First-principles data

Compound	Space group	System	Functional	Result
zinc-blende BP(1 1 0) slab	F-43m	6.4 Å film	PBE+D3(BJ)	electron affinity 5.15 eV
Br12Cs4HfZr	R-3m	-	DFT-PBEsol	density 4.650 g/cm³; mean distance to the nearest neighbour 2.878 Å; lattice constant a 7.633 Å; lattice constant c 37.37 Å; mean distance from Br to its nearest neighbour 2.611 Å
NZr	P6_3/mmc	neutral vacant Zr site, 36-atom cell, Zr-rich	PET-OMat-S (machine-learned potential)	defect formation energy 4.00 eV
ilmenite-type LiNbO3(0001) slab	-	14.2 Å film	DFT-PBEsol	mean distance to the nearest neighbour 1.922 Å; distance between the film's outermost nuclei 12.43 Å; shortest distance between two atoms 1.882 Å
face-centered cubic Pt	-	-	DFT-r2SCAN	density of states within about 0.4 eV of the Fermi level 1.429 states/eV per atom
CuPt-ordered InGaSb2	R3m	(11-20) surface, 8.9 Å film	DFT-PBEsol	electron affinity 3.98 eV
CuTe	-	Cl substituting for Te in a sheet, 25% Cl	DFT-PBEsol	height between the outermost atoms 3.599 Å; mean distance from the doped site to its 4 nearest neighbours 2.392 Å; change in area per atom 10.39 %
MoS9W2	Cmmm	-	DFT-PBE	volume 28.0 Å³/atom